Task: estimate the r²SCAN result for Cs2AgNbTe4 in Fddd, #70.
Answer: density 4.80 g/cm³, energy above competing phases -17 meV/atom and cohesive energy 3.32 eV/atom

Task: estimate the r²SCAN result for TbInF4 in Cm, #8.
Answer: electronic permittivity by r2SCAN 3.24

Task: estimate the r²SCAN result for the (01-11) surface of alpha-Ta2C in P-3m1.
Answer: work function 4.46 eV

Q: What does r2SCAN+rVV10 give for ordered Mg0.5Zn0.5Se (100) in Pmn2_1, #31?
A: The surface energy is 0.58 J/m2.

Task: estimate the PBEsol result for LiCa2C12As in P-3m1, #164.
Answer: resistivity at 300 K of a square wire 8 nm wide 15.6 μΩ cm

Task: estimate the r²SCAN result for Y3AgCuAuTe6 in P3, #143 (temperature: 300).
Answer: lattice thermal conductivity in its best direction at 300 K by the Boltzmann equation in r2SCAN 0.64 W/(m K), mean lattice thermal conductivity with one isotope of each element at 300 K by the Boltzmann equation in r2SCAN 0.58 W/(m K), share of the heat-carrying phonons' scattering that is by four-phonon collisions at 300 K by the Boltzmann equation in r2SCAN 23.5 %, free path beyond which half of the heat is carried at 300 K by the Boltzmann equation in r2SCAN 33.8 nm, lattice thermal conductivity along a at 300 K by the Boltzmann equation in r2SCAN 0.64 W/(m K) and lattice thermal conductivity along b at 300 K by the Boltzmann equation in r2SCAN 0.64 W/(m K)

Q: What does r2SCAN+rVV10 give for YAsO3 in P41212?
A: The formation energy is -2.69 eV/atom.

Task: estimate the PBEsol, for the best-conducting or the mean polarisation result for CaHfZrN3 in P3m1 (wavelength: 555, thickness: 200).
Answer: energy of the lowest plasmon for the best-conducting or the mean polarisation 1.76 eV and photon energy at which transitions between bands give an ε2 of 1 for the best-conducting or the mean polarisation 0.57 eV

Q: What does strained cells' levels (r2SCAN, without spin-orbit coupling) give for NiAs-type MgTe in P63/mmc?
A: The electrons' deformation potential is 1.2 eV.

Q: What does PBEsol give for Co3RuGa4 in Im-3m, #229?
A: The net magnetic moment is 0.00 μB/atom.

Task: estimate the Boltzmann equation in PET-MAD, on a structure that the potential relaxed and DFT didn't, with Ca's mass set to 173 result for CaTe2 in Pa-3, #205 (temperature: 300, mass of: Ca, mass: 173.0).
Answer: mean lattice thermal conductivity at 300 K by the Boltzmann equation in a learned potential, with one element's mass changed 0.75 W/(m K), lattice thermal conductivity in its best direction at 300 K by the Boltzmann equation in a learned potential, with one element's mass changed 0.75 W/(m K), lattice thermal conductivity in its worst direction at 300 K by the Boltzmann equation in a learned potential, with one element's mass changed 0.75 W/(m K), ratio of the best direction's lattice thermal conductivity to the worst's at 300 K by the Boltzmann equation in a learned potential, with one element's mass changed 1.00, mean lattice thermal conductivity with one isotope of each element at 300 K by the Boltzmann equation in a learned potential, with one element's mass changed 0.75 W/(m K) and mean width of the phonons, as a share of their frequency, at 300 K by the Boltzmann equation in a learned potential, with one element's mass changed 3.74 %

Task: estimate the r²SCAN result for ZnGaON in R3m, #160.
Answer: energy above competing phases 8 meV/atom

Q: What does r2SCAN+U give for the (11-21) face of WO3 (tungstic oxide) in P6_3/m, #176?
A: The surface energy is 0.31 J/m2.

Task: estimate the Boltzmann equation in r2SCAN+rVV10, with Na's mass set to 108 result for NaGaTe2 in I4/mcm, #140 (temperature: 300, mass of: Na, mass: 108.0).
Answer: mean lattice thermal conductivity at 300 K by the Boltzmann equation in r2SCAN, with one element's mass changed 0.74 W/(m K), lattice thermal conductivity in its best direction at 300 K by the Boltzmann equation in r2SCAN, with one element's mass changed 1.49 W/(m K), lattice thermal conductivity in its worst direction at 300 K by the Boltzmann equation in r2SCAN, with one element's mass changed 0.36 W/(m K), ratio of the best direction's lattice thermal conductivity to the worst's at 300 K by the Boltzmann equation in r2SCAN, with one element's mass changed 4.10, mean lattice thermal conductivity with one isotope of each element at 300 K by the Boltzmann equation in r2SCAN, with one element's mass changed 0.76 W/(m K) and mean width of the phonons, as a share of their frequency, at 300 K by the Boltzmann equation in r2SCAN, with one element's mass changed 6.48 %

Task: estimate the r²SCAN result for BeCo2N2 (010) in Pm, #6.
Answer: ionization energy 4.66 eV

Q: What does r²SCAN give for TaGeAs in C2/m, #12?
A: The volume is 18.3 Å³/atom.

Q: What does r²SCAN give for the (114) surface of Nb5Si3 in I4/mcm?
A: The surface energy is 2.56 J/m2.

Task: estimate the r²SCAN result for ReRuOsB6 (013) in Ama2, #40.
Answer: surface energy 2.83 J/m2

Task: estimate the r²SCAN result for Zr3O4 in Pmm2, #25.
Answer: formation energy -3.21 eV/atom

Task: estimate the r²SCAN result for Fe2CoNi in Fm-3m.
Answer: largest atomic moment 3.12 μB, magnetisation 2.25 T, size of the spin polarisation at Fermi level 79 % and lead of parallel spins over the best other order 166 meV per magnetic atom

Task: estimate the r²SCAN result for NbGe2 (niobium digermanide) in Pnma, #62.
Answer: shear modulus 91 GPa and Young's modulus 225 GPa

Task: estimate the Boltzmann equation in r2SCAN+rVV10 result for GeSiB5 in C2, #5 (temperature: 300).
Answer: mean lattice thermal conductivity in r2SCAN with dispersion forces at 300 K 70.2 W/(m K), lattice thermal conductivity in its worst direction at 300 K by the Boltzmann equation in r2SCAN 62.15 W/(m K), ratio of the best direction's lattice thermal conductivity to the worst's at 300 K by the Boltzmann equation in r2SCAN 1.23, mean width of the phonons, as a share of their frequency, at 300 K by the Boltzmann equation in r2SCAN 0.39 % and share of the lattice thermal conductivity that is tunnelling between modes at 300 K by the Boltzmann equation in r2SCAN 0.20 %

Q: What does r2SCAN with independent particles and r2SCANh's gap, at 589 nm give for Mg3CdZn4Si6As12S2 in P1, #1 (gap: own, wavelength: 589, thickness: 500)?
A: The refractive index at 589 nm, if that lies below the direct gap is 3.24 and the birefringence at 589 nm, if that lies below the direct gap is 0.064.

Q: What does Boltzmann equation in PET-MAD, on a structure that the potential relaxed and DFT didn't give for ZnIn3SnP5 in P1, #1 (temperature: 300)?
A: The share of the lattice thermal conductivity that is tunnelling between modes at 300 K by the Boltzmann equation in a learned potential is 0.18 %, the share of the heat-carrying phonons' scattering that is by four-phonon collisions at 300 K by the Boltzmann equation in a learned potential is 17.7 %, the free path beyond which half of the heat is carried at 300 K by the Boltzmann equation in a learned potential is 406.8 nm, the lattice thermal conductivity along a at 300 K by the Boltzmann equation in a learned potential is 33.59 W/(m K), the lattice thermal conductivity along b at 300 K by the Boltzmann equation in a learned potential is 34.60 W/(m K) and the lattice thermal conductivity along c at 300 K by the Boltzmann equation in a learned potential is 33.56 W/(m K).